Calculated properties

tetragonal BeCd4S5 (space group I-4) by hybrid DFT (HSE06) => volume 22.7 Å³ per atom
monoclinic SnGePb4 (space group Cm) by SCAN => volume 36.7 Å³ per atom
orthorhombic Fe3Al2 (space group Fdd2), ε_biax = -0.8% in the (010) plane by DFT (PBEsol) => volume 11.9 Å³ per atom
cubic Sr2LuFeO6 (space group Fm-3m), ε_biax = +2% in the (001) plane by DFT (r2SCAN) (remark: not the ground state) => volume 13.1 Å³ per atom
cubic Ti6NiIn (space group Pm-3), P = 1.5 GPa by r²SCAN+SOC => volume 16.1 Å³ per atom
tetragonal Nb4W (space group I4/m) by PET-OMat-S (machine-learned potential) => volume 17.8 Å³ per atom
Y3Ni2MnAl3 (space group P-62m), spins parallel by DFT (LDA) (remark: doubtful) => volume 17.4 Å³ per atom
monoclinic ScGe2 (space group C2/m) by DFT (LDA) => volume 18.8 Å³ per atom
tetragonal Pb2LiCuS2F2 (space group P-4m2), ε_biax = -3.6% in the (001) plane by DFT (r2SCAN) => volume 16.7 Å³ per atom
tetragonal Ba2Pb4HfO8 (space group I4/mmm), P = 3 GPa by DFT (PBEsol) => volume 18.1 Å³ per atom
orthorhombic Mo2WPt6Cu3 (space group Cmmm), ε_biax = -2% in the (001) plane by PET-OMat-S (machine-learned potential) => volume 14.4 Å³ per atom
tetragonal PdAu4Ag3 (space group I4/mmm), ε_biax = +2.4% in the (001) plane by hybrid DFT (HSE06) => volume 17.3 Å³ per atom